Calculated properties

| Compound | System | Method | Net spin on all the Ga atoms [electrons] | Net spin on all the N atoms [electrons] | Net spin on all the Re atoms [electrons] |
|---|---|---|---|---|---|
| gallium nitride | substitutional rhenium on the gallium site (ReGa), q = +1, S = 1/2, approximate Cs symmetry | HSE06 | 0.08 | 0.18 | 0.74 |